protonolysis reaction RuO(NH2)F3(g) + NH3(g) → RuO(NH2)2F2(g) + HF(g)
functional: transition-state theory with Eckart tunneling on PW6B95-D3(BJ)//ωB97X-D3(BJ)
remark: the same calculation in ωB97M-V missed its lab check on rates; overstated, as the saddle lies below the reactants
log10 of the high-pressure-limit rate constant (cm³ molecule⁻¹ s⁻¹) at 100 °C: -12.2
log10 of the high-pressure-limit rate constant (cm³ molecule⁻¹ s⁻¹) at 200 °C: -12.6
log10 of the high-pressure-limit rate constant (cm³ molecule⁻¹ s⁻¹) at 300 °C: -12.8
log10 of the high-pressure-limit rate constant (cm³ molecule⁻¹ s⁻¹) at 400 °C: -12.9

the gas-phase oxidative addition Ru(CO)4 + H2S → RuH(SH)(CO)4
functional: transition-state theory with Eckart tunneling on CCSD(T)//ωB97X-D3(BJ)
remark: the same calculation in ωB97M-V missed its lab check on rates; overstated, as the saddle lies below the reactants; may be far slower at low pressure; its basis overbinds saddles with such heavy atoms, so the barrier is probably too low
log10 of the high-pressure-limit rate constant (cm³ molecule⁻¹ s⁻¹) at 100 °C: -10.0
log10 of the high-pressure-limit rate constant (cm³ molecule⁻¹ s⁻¹) at 200 °C: -10.6
log10 of the high-pressure-limit rate constant (cm³ molecule⁻¹ s⁻¹) at 300 °C: -11.1
log10 of the high-pressure-limit rate constant (cm³ molecule⁻¹ s⁻¹) at 400 °C: -11.3